We ran scalar-relativistic r²SCAN on an isolated neutral In–Xe atom pair (energetically most favorable electronic state identified) and found that its highest occupied orbital energy (1.4 Å apart) is -2.66 eV, its highest occupied orbital energy (1.5 Å apart) is -2.69 eV, its highest occupied orbital energy (1.6 Å apart) is -2.71 eV, its highest occupied orbital energy (1.8 Å apart) is -2.70 eV, its highest occupied orbital energy (2 Å apart) is -2.69 eV and its highest occupied orbital energy (2.2 Å apart) is -2.69 eV.
We ran scalar-relativistic r²SCAN on an isolated neutral H–Ni atom pair (energetically most favorable electronic state identified) and found that its highest occupied orbital energy (1.2 Å apart) is -5.04 eV.
When an isolated neutral H–Ta atom pair (energetically most favorable electronic state identified) is calculated with scalar-relativistic r²SCAN, the highest occupied orbital energy (0.3 Å apart) is -3.94 eV, the highest occupied orbital energy (0.35 Å apart) is -3.85 eV, the highest occupied orbital energy (0.4 Å apart) is -3.75 eV, the highest occupied orbital energy (0.45 Å apart) is -4.59 eV, the highest occupied orbital energy (0.5 Å apart) is -4.23 eV and the highest occupied orbital energy (0.6 Å apart) is -4.85 eV.
When an isolated neutral Te–Os atom pair (energetically most favorable electronic state identified) is calculated with scalar-relativistic r²SCAN, the highest occupied orbital energy (0.9 Å apart) is -4.90 eV, the highest occupied orbital energy (1 Å apart) is -5.19 eV, the highest occupied orbital energy (1.1 Å apart) is -5.00 eV, the highest occupied orbital energy (1.2 Å apart) is -4.74 eV, the highest occupied orbital energy (1.3 Å apart) is -4.25 eV and the highest occupied orbital energy (1.4 Å apart) is -4.56 eV.